compound; symmetry; case; theory; remark; result; experiment
(010)-oriented monoclinic SnPb2S2Se surface; Cm; 6.4 Å thick film; PBE; -; surface energy 0.37 J m-2; -
(110)-oriented cubic CuZnNi2 surface; Fm-3m; 8.0 Å thick film; PBEsol; -; work function φ 4.88 eV; -
monoclinic SiGe2N4; P21/m; neutral silicon on the germanium site (site 2 of 2), supercell size: 28 atoms, reference: pure elements; PBEsol; -; E_f -2.35 eV; -
hexagonal Ni2AsSb; P-6m2; neutral arsenic on the nickel site, 32 atoms per supercell; PBE; -; "average outward movement of the atoms coordinating the defect site 0.123 Å; maximum atomic displacement in the host lattice 0.194 Å"; -
Pb2SSe; P3m1; (11-20) surface, 6.3 Å film; optB88-vdW; -; EA 4.22 eV; -
Zn4Se3S; P-43m; -; PBEsol; -; ΔHf -0.70 eV/atom; -
1T-HfS2; P-3m1; 2D slab, 1L; PBEsol; -; harmonic average of the effective mass of holes over crystal directions 0.229 mₑ; -
periclase (MgO); -; (110) facet, 10.5 Å thick film; rigid-ion Morse (force field); -; surface energy 2.02 J m-2; MgO (Fm-3m): mean surface energy = 1 J/m² (298 K, in vacuum or inert gas)
monoclinic Hg2Mg3S2Te3; Cm; -; HSE03; -; calculated band-gap energy 1.35 eV; -
(11-20)-oriented rhombohedral GaScMgO4 surface; R3m; 8.2 Å thick film; PBEsol; doubtful: the cells may differ in a second way, such as a distortion that only some of them made, so their differences needn't come from the stated change; calculated band-gap energy 3.02 eV; -
(10-10)-oriented trigonal Bi2In2Eu surface; P-3m1; 13.9 Å thick film; PBEsol; -; surface energy 0.55 J m-2; -
orthorhombic ZrHf3O8; Amm2; scandium-on-hafnium substitution (site 1 of 2), on 1 of 6 sublattice sites; PBE; -; substitution energy 2.67 eV; -